formula & system & theory & remark & surface-normal component of the infrared intensity per cell [km/mol] \\
\hline
SiO$_{2}$(101) (α-cristobalite, 4.9 single silanols/nm²) & band of the Mo-O stretch of O bonded to Mo and Si (mixed with the Si-O stretch of O bonded to Mo and Si; one mode per cell) at the reacting site before the step O-MoCl4* + H2O + H2O → O-MoCl3(OH)* + HCl + H2O (earlier: MoCl5 binds at O-H and loses Cl as HCl), 1.6 nm² per periodic cell & rev-vdW-DF2 & not checked against measurements & 350 \\
NH$_{2}$/H-terminated Si(100)-(2×1) (one of each per dimer, all NH$_{2}$ on the same side of the dimer row) & band of the Si-N stretch of NH bonded to Hf and Si (one mode per cell) at the reacting site after the step N-H* + HfCl4 → N-HfCl3* + HCl, 1.2 nm² per periodic cell & DFT (PBEsol) & not checked against measurements; the product may have lower forms & 50 \\